Computed values

[PBE] BiGaMn6 (space group P-6m2, #187), under uniaxial strain of +0.8% in the [0001] direction: computed band gap = 0.00 eV
[PBE0+D3(BJ)-ATM] CuAgCl2 (space group P3m1, #156): computed smallest direct gap = 2.806 eV